DFT results

According to ωB97X-D3(BJ), gaseous MoO2Br⁻ (triplet, anion of: bromodioxomolybdenum) (remark: a ground state's spin is unsure) has a central atom–ligand distance d(Mo–O) of 1.720 Å, a r(Mo-Br) of 2.533 Å, an angle between the Mo–Br and Mo–O bonds of 118 degrees and an O–Mo–O valence angle of 124 degrees.
At the ωB97X-D3(BJ) level, gaseous MoOS2⁻ (doublet, anion of: oxodisulfidomolybdenum) shows a r(Mo-O) of 1.694 Å, a central atom–ligand distance d(Mo–S) of 2.160 Å, an angle between the Mo–O and Mo–S bonds of 119 degrees and a S–Mo–S valence angle of 122 degrees.
At the B3LYP-D4/C-PCM level, the first intermediate in the aqueous cleavage of the Mo-O bond of MoO2(OH)-OMoO2OH (a cluster model of MoO3) by H2O2 (keeping its O-O bond) (3 further explicit waters, etchant at 1 mol/L, a path on which the metal first binds the new group; at this point: with the bond whole and a new group other than water on the metal) shows a Mo-O bond distance (bond to the leaving group) of 1.871 Å.